DFT results

According to PBEsol ΔSCF on r²SCAN+rVV10 geometries, a surface Hf atom (bonded to 6 O, and to Cl of the adsorbate; 1.1 Å below the adsorbate-free surface's top heavy atom) beside reacted SiMe3Cl (split into C3H9Si (on O) and Cl (on Hf)) on hydroxylated (001) surface of monoclinic HfO2 with 7.6 bridging OH groups per nm² (coverage = 0.95/nm2) (remark: its lab check passed, but had no case like this; its calibration, in a metal, may not carry over; other products may be lower; less sure for a transition metal in a compound) has a Hf 4f7/2 BE (vs. E_vac of the adsorbate-free surface, one-point calibration to experiment) of 20.91 eV.
At the r²SCAN level, an O vacancy in amorphous InGaZnO4 of low density (5.53 g/cm³) (32 sampled sites that can trap electrons, Fermi level at the conduction band minimum) (remark: a learned potential made the glass; not checked against measurements) shows a fraction of sites with stable charge state +2 of 66 % and a fraction of sites with stable charge state 0 of 34 %.